Calculated properties

1. KSrCuF6 (P312): r2SCAN shifted to the HSE06 gap energy at which direct absorption first reaches 1 per micrometre 4.29 eV, calculated energy difference ΔE (absorption onset minus band gap) 0.02 eV, energy at which direct absorption first reaches 10 per micrometre 4.29 eV, coefficient of direct absorption for 589 nm light 0.00 per μm, theoretical maximum power conversion efficiency of a 0.5 μm thick solar cell from direct absorption 0.0 %
2. triclinic C6H14Cl2N2O2Zn (P-1): r2SCAN+rVV10 shifted to the HSE06 gap energy at which direct absorption first reaches 1 per micrometre 5.90 eV, calculated energy difference ΔE (absorption onset minus band gap) 0.05 eV, energy at which direct absorption first reaches 10 per micrometre 5.98 eV, coefficient of direct absorption for 589 nm light 0.00 per μm, theoretical maximum power conversion efficiency of a 0.5 μm thick solar cell from direct absorption 0.0 %
3. rhombohedral ErRbS2 (R-3m): r2SCAN+rVV10 shifted to the HSE06 gap (remark: 4f levels left out) energy at which direct absorption first reaches 1 per micrometre 4.03 eV, calculated energy difference ΔE (absorption onset minus band gap) 0.80 eV, energy at which direct absorption first reaches 10 per micrometre 4.07 eV, coefficient of direct absorption for 589 nm light 0.00 per μm, theoretical maximum power conversion efficiency of a 0.5 μm thick solar cell from direct absorption 0.0 %
4. trigonal Cl9Cs3Li2U (P-3m1): r2SCAN+U shifted to the HSE06 gap energy at which direct absorption first reaches 1 per micrometre 4.44 eV, calculated energy difference ΔE (absorption onset minus band gap) 1.22 eV, energy at which direct absorption first reaches 10 per micrometre 5.62 eV, coefficient of direct absorption for 589 nm light 0.00 per μm, theoretical maximum power conversion efficiency of a 0.5 μm thick solar cell from direct absorption 0.2 %
5. triclinic LiO9P3Sr (P-1): r2SCAN shifted to the HSE06 gap energy at which direct absorption first reaches 1 per micrometre 8.40 eV, calculated energy difference ΔE (absorption onset minus band gap) 0.76 eV, energy at which direct absorption first reaches 10 per micrometre 9.43 eV, coefficient of direct absorption for 589 nm light 0.00 per μm, theoretical maximum power conversion efficiency of a 0.5 μm thick solar cell from direct absorption 0.0 %
6. C22H23ClN2O3 (P1): r2SCAN+rVV10 shifted to the HSE06 gap energy at which direct absorption first reaches 1 per micrometre 4.17 eV, calculated energy difference ΔE (absorption onset minus band gap) 0.05 eV, energy at which direct absorption first reaches 10 per micrometre 5.13 eV, coefficient of direct absorption for 589 nm light 0.00 per μm, theoretical maximum power conversion efficiency of a 0.5 μm thick solar cell from direct absorption 0.0 %
7. PbInO(AsO4) (C2/c): r2SCAN shifted to the HSE06 gap energy at which direct absorption first reaches 1 per micrometre 4.88 eV, calculated energy difference ΔE (absorption onset minus band gap) 0.15 eV, energy at which direct absorption first reaches 10 per micrometre 4.95 eV, coefficient of direct absorption for 589 nm light 0.00 per μm, theoretical maximum power conversion efficiency of a 0.5 μm thick solar cell from direct absorption 0.0 %
8. monoclinic AlCsS3 (Cc): r2SCAN+rVV10 shifted to the HSE06 gap energy at which direct absorption first reaches 1 per micrometre 3.81 eV, calculated energy difference ΔE (absorption onset minus band gap) 0.16 eV, energy at which direct absorption first reaches 10 per micrometre 5.59 eV, coefficient of direct absorption for 589 nm light 0.00 per μm, theoretical maximum power conversion efficiency of a 0.5 μm thick solar cell from direct absorption 0.2 %